DFT results

Formula; Space group; Functional; Bulk modulus [GPa]
strontium-intercalated graphite (SrC6); -; r2SCAN; 146
YTa2N4; Cmcm; r2SCAN; 268